At the DFT (PBEsol) level, Fe substituting for Co (next to 9 Co and 3 Ni) in Co3Ni (P-6m2) (16.7% Fe) shows a DOS near E$_{F}$ (about ±0.4 eV) of 1.048 states/eV per atom, a spin polarization around the Fermi energy of -47.74 %, a cell spin magnetic moment of 11.62 μ_B and a maximum atom-resolved spin moment of 2.229 μ_B. At the MS2 level, changchengite (IrBiS) (remark: doubtful: it includes the strain energy of another functional's geometry) shows an E$_{form}$ of -0.2 eV/atom. At the SevenNet-0 (machine-learned potential) level, tetragonal Ti$_{2}$TaSb (P4/mmm) shows a lowest optical-branch frequency at the BZ center (negative for an imaginary mode) of 93.44 1/cm. At the DFT (PBEsol) level, Ca substituting for K in K2NaRhH6 (P-3m1) (1 in 12) shows a substitution energy E$_{sub}$ of -0.1 eV.